Simulation summary

crystal & space group & system & functional & E$_{form}$ [eV per atom] & experimental value \\
\hline
Fe3Al2 & I41/amd & - & r2SCAN & -0.18 & - \\
orthorhombic Tc$_2$W$_2$H$_3$ & Pbam, orthorhombic & - & r2SCAN & 0.06 & - \\
monoclinic Al$_9$Mn$_2$ & C2/m, monoclinic & - & r2SCAN & -0.14 & - \\
orthorhombic YSe$_2$S & Cmcm, orthorhombic & - & rev-vdW-DF2 & -1.38 & - \\
hexagonal Al$_2$C & P6$_3$/mmc, hexagonal & no spin & r2SCAN+rVV10 & -0.07 & - \\
tetragonal GeV$_2$S$_5$ & P$\bar{4}$m2, tetragonal & - & r2SCAN+rVV10 & -0.91 & - \\
tetragonal CoMgGeH & P4/nmm, tetragonal & no spin & r2SCAN & -0.03 & - \\
Sc2ZnAl3 & Fmmm & - & r2SCAN & -0.49 & - \\
orthorhombic Cd$_2$Cu$_2$O$_5$ & Fdd2, orthorhombic & - & r2SCAN & -0.87 & - \\
orthorhombic Sr$_2$ZnO$_6$S & Pca2$_1$, orthorhombic & - & r2SCAN & -2.36 & - \\
BaIn2Se5Sr & Pbca & - & r2SCAN & -1.49 & - \\
monoclinic Sn$_2$Al$_2$CuP$_5$ & C2, monoclinic & - & r2SCAN+rVV10 & -0.35 & - \\
hexagonal Zn$_4$Ta$_2$N & P6$_3$/mmc, hexagonal & - & r2SCAN & -0.34 & - \\
BaC2 & R-3m & - & r2SCAN & 0.28 & BaC2 (I4/mmm): formation enthalpy -0.256 eV/atom (298 K) \\
orthorhombic AlNiCoMn & Pmmm, orthorhombic & - & r2SCAN & -0.46 & - \\
Zn3MnVN4 & P31m & - & r2SCAN & -0.38 & - \\
tetragonal Ag$_5$CsTe$_3$ & P4$_2$/mnm, tetragonal & - & HSEsol & -0.39 & - \\
triclinic Mo$_3$BN$_5$ & P1, triclinic & - & r2SCAN & -0.68 & - \\
orthorhombic WZn$_3$O$_6$ & Pna2$_1$, orthorhombic & - & r2SCAN & -1.87 & - \\
monoclinic BiSb$_2$Se$_5$ & P2$_1$/m, monoclinic & - & r2SCAN+rVV10 & -0.30 & - \\
orthorhombic HfInYTe$_5$ & Pnma, orthorhombic & - & r2SCAN+rVV10 & -0.97 & - \\
trigonal Au$_2$CaSrAs$_2$ & P$\bar{3}$m1, trigonal & - & r2SCAN+rVV10 & -1.02 & - \\
tetragonal SnCuCaS$_2$ & P4/nmm, tetragonal & - & r2SCAN & -0.81 & - \\
hexagonal Sn$_5$AuGe & P6$_3$/mmc, hexagonal & - & r2SCAN & 0.26 & - \\